Computed values

compound & system & theory & remark & surface-normal KE of H$_2$O at 16.3 fs [eV] & surface-normal KE of H$_2$O at 34.3 fs [eV] & surface-normal KE of H$_2$O at 55.3 fs [eV] & surface-normal KE of H$_2$O at 79.3 fs [eV] & surface-normal KE of H$_2$O at 106.3 fs [eV] & surface-normal KE of H$_2$O at 134.8 fs [eV] \\
\hline
rearranged form of amorphous InGaZnO4 with OH, then modified (added HCl: 5.2 per nm²) & recoil ejection of H2O from the surface, kick along the outward normal to the group H2O as a whole, which has no covalent bonds to the surface and whose O lies 1.08 Å below the highest atom, 1.16 nm² cell at 0 K, one trajectory after a recoil of 1.122 eV & r²SCAN molecular dynamics & may be off, as the trajectory didn't conserve energy well; a learned potential made the glass & 0.86 & 0.59 & 0.44 & 0.36 & 0.30 & 0.27 \\